DFT results

compound  space group  functional  remark  mixing enthalpy with respect to Fm-3m AuIn2 and Fm-3m AuPd2 [meV per atom]
Au4In7Pd  P-43m, no. 215  rSCAN  doubtful: the cell and its end members may not have kept one structure  -42.43